Computed values

formula, symmetry, functional, remark, hole effective mass (harmonic mean over directions) [m0]
tetragonal Ba2SrHf2O7, I4/mmm, r²SCAN, doubtful, 1.583